Computed values

[r2SCAN meta-GGA] amorphous InGaZnO4 of low density (5.53 g/cm³), Ga atom (with a share of the trapped electrons; neighbours O at 1.81, 1.83 and 1.97 Å; nearest metal Ga at 2.46 Å; 2.46 Å from the defect) at interstitial H (charge -1; as a hydroxyl; nearest metals Zn at 2.4 Å, Ga at 2.5 Å, In at 2.5 Å, In at 2.8 Å and Ga at 3.2 Å) (remark: such values missed their lab check; a learned potential made the glass; metals trap two of the electrons, and in HSE06 such forms are almost never as stable as charge +1; includes a lasting rearrangement of the glass): quadrupole coupling C_Q of ⁷¹Ga = 17.9 MHz, field-gradient asymmetry η = 0.40